First-principles data

DFT (r2SCAN) gives CeB2C2 (P4/mbm) a D$_{calc}$ of 5.56 g/cm^3.

r2SCAN+rVV10 predicts that AuCaBaTe$_3$ (Cmcm) has a CIELAB lightness L* of 51, a CIE 1976 a* coordinate of -4, a b* of -13 and a C*$_{ab}$ of 14.